Simulation summary

crystal  symmetry  functional  remark  highest phonon wavenumber at q = 0 (without LO–TO splitting) [cm-1]
SnPtS4  P-3m1  rev-vdW-DF2  without LO-TO splitting  344
NiAu<sub>7</sub>  Fm-3m  hybrid DFT (HSE06)  without LO-TO splitting  164